Computed values

tetragonal Fe3CoPtNi in P4mm by PET-OMat-S (machine-learned potential) => frequency of the lowest Γ-point optical mode (negative values denote imaginary frequencies) 79.85 cm⁻¹
CoPd2Al3 in P4/mmm by PBEsol => frequency of the lowest Γ-point optical mode (negative values denote imaginary frequencies) 89.69 cm⁻¹